SnAgPd2 [Fm-3m] was studied in PET-MAD-S 1.6 (machine-learned potential), where its Hill-averaged Poisson ratio equals 0.414. Within MACE-MPA-0 (machine-learned potential), AlV4W [F-43m] is found to have a Hill-averaged Poisson ratio of 0.363, a longitudinal sound speed in the polycrystalline material of 5.774 km s⁻¹, a transverse sound velocity v_t of the polycrystalline aggregate of 2.676 km s⁻¹ and an elastic Debye temperature θ_D of 369.3 K. CdCoNiIn [F-43m] was studied in PET-OMat-S (machine-learned potential) (remark: not the ground state), where its Hill-averaged Poisson ratio equals 0.350. RhMo3 [Pm-3n] was studied in PET-MAD-S 1.6 (machine-learned potential), where its Hill-averaged Poisson ratio equals 0.298, its longitudinal sound speed in the polycrystalline material equals 5.602 km s⁻¹, its transverse sound velocity v_t of the polycrystalline aggregate equals 3.006 km s⁻¹ and its elastic Debye temperature θ_D equals 403.5 K. Within SevenNet-0 (machine-learned potential), CuCr3 [Pm-3n] is found to have a Hill-averaged Poisson ratio of 0.377, a longitudinal sound speed in the polycrystalline material of 6.287 km s⁻¹, a transverse sound velocity v_t of the polycrystalline aggregate of 2.790 km s⁻¹ and an elastic Debye temperature θ_D of 415.7 K. Within PBEsol, rock-salt ZrC [Fm-3m] is found to have a Hill-averaged Poisson ratio of 0.211, a longitudinal sound speed in the polycrystalline material of 8.299 km s⁻¹, a transverse sound velocity v_t of the polycrystalline aggregate of 5.025 km s⁻¹ and an elastic Debye temperature θ_D of 708.3 K. In the lab, ZrC (Fm-3m) shows a Poisson's ratio of 0.196 (cubic, 293 K, polycrystal average from single-crystal data), a longitudinal speed of sound of 8.24 km/s (298 K) and a Debye temperature of 587 K (diffraction). Within SevenNet-l3i5 (machine-learned potential), GaNiRuLi [F-43m] is found to have a Hill-averaged Poisson ratio of 0.384, a longitudinal sound speed in the polycrystalline material of 5.356 km s⁻¹, a transverse sound velocity v_t of the polycrystalline aggregate of 2.325 km s⁻¹ and an elastic Debye temperature θ_D of 336.0 K.